compound & symmetry & theory & result \\
\hline
trigonal V2TbK2RbO8 & P-3m1 & r²SCAN & electric field gradient V$_{zz}$ at Rb -3.25 ×10²¹ V/m²; η$_{Q}$(Rb) 0.00; Rb quadrupolar coupling constant C$_{Q}$ (absolute value) 10.5 MHz; highest Rb NQR frequency 5.24 MHz; electric field gradient V$_{zz}$ at K -0.61 ×10²¹ V/m²; η$_{Q}$(K) 0.00 \\
Ca4PdAu2 & R-3m & r²SCAN & electric field gradient V$_{zz}$ at Pd -1.15 ×10²¹ V/m²; η$_{Q}$(Pd) 0.00; Pd quadrupolar coupling constant C$_{Q}$ (absolute value) 18.4 MHz; highest Pd NQR frequency 5.53 MHz \\